Computed values

r2SCAN meta-GGA run on RuPtNi2Al4 in P4/mmm, neutral Pt-on-Al antisite, 32-atom cell finished: mean radial displacement of the defect's first coordination shell (positive outward) = 0.033 Å, largest displacement of a host atom = 0.186 Å
vdW-DF-cx run on CaScSe2 in P4/nmm, #129 finished: density of states within about 0.2 eV of the Fermi energy = 0.366 states/eV per atom
r²SCAN+D3(BJ) run on Sr2Au6AgZn in C2/m, #12, neutral gold vacancy defect (v_Au) (site 2 of 2), 30-atom cell finished: density of states within about 0.4 eV of the Fermi energy = 0.351 states/eV per atom
r2SCAN meta-GGA run on ordered YGa1.5Al1.5 in Pmmm, #47, neutral antisite gallium on the yttrium sublattice (Ga_Y), 32-atom cell finished: mean radial displacement of the defect's first coordination shell (positive outward) = -0.103 Å, largest displacement of a host atom = 0.132 Å
r²SCAN+D3(BJ) run on BaBi4O6Cl2 in I4/mmm, #139, bromine dopant on a chlorine site (Br_Cl), 1 in 4 finished: density of states within about 0.4 eV of the Fermi energy = 0.123 states/eV per atom
GGA-PBEsol run on RuFeAl2 in Fm-3m, #225, lead dopant on an aluminum site (Pb_Al), 1 in 16 (remark: doubtful: two programs disagree under PBEsol) finished: substitution energy = 3.0 eV
r2SCAN meta-GGA run on SnGe9Si2 in Cm, neutral Sn-on-Si antisite (site 2 of 2), 36-atom cell finished: mean radial displacement of the defect's first coordination shell (positive outward) = 0.167 Å, largest displacement of a host atom = 0.178 Å
r²SCAN+D3(BJ)+SOC run on Ti3TaRu4 in P4/mmm, neutral Ta-on-Ru antisite (8-fold site), 32-atom cell finished: density of states within about 0.4 eV of the Fermi energy = 0.401 states/eV per atom